| Crystal | Symmetry | Case | Method | Remark | Result |
|---|---|---|---|---|---|
| Al2NP | Pmc21, orthorhombic | at a pressure of 8 GPa | r²SCAN | - | longest Al bond length in the first coordination shell 1.939 Å; relative volume change -5.234 % |
| BaZnGa3 | I-4m2, tetragonal | - | PET-MAD-S 1.6 (machine-learned potential) | - | heat of formation -0.47 eV atom⁻¹ |
| YSc2In2N5 | I4/mmm, tetragonal | - | GGA-PBEsol | - | lowest zone-centre optic mode frequency (negative when imaginary) 91.58 1/cm |
| Cd3HgZn3Se7 | R3m, rhombohedral | - | SCAN+rVV10 | doubtful: it includes the strain energy of another functional's geometry | heat of formation -0.61 eV atom⁻¹ |